Calculated properties

Crystal  Case  Theory  Remark  Projectile depth position (t = 0.8 fs) [angstrom]  Projectile depth position (t = 6.1 fs) [angstrom]  Projectile depth position (t = 11.5 fs) [angstrom]  Projectile depth position (t = 16.9 fs) [angstrom]  Projectile depth position (t = 22.7 fs) [angstrom]  Projectile depth position (t = 25.8 fs) [angstrom]
dimerized Si(100) (2×1) with a single Br chemisorbed on every dimer atom  one impact of a neutral 25 eV Cl atom, incident along the surface normal, on a trajectory passing 0.93 Å from the Br atom 2.1 Å above the top and 0.70 Å from the Si atom at the top, substrate at 0 K, depth measured down from the topmost host atom, negative above it  r2SCAN molecular dynamics  one trajectory, not a mean  -5.86  -5.23  -4.60  -3.97  -3.35  -3.11